1. La5 Ni1 Te2(100) surface [#55], 12.1-Å-thick slab: r2SCAN density of states within about 0.2 eV of the Fermi level 1.259 states/eV per atom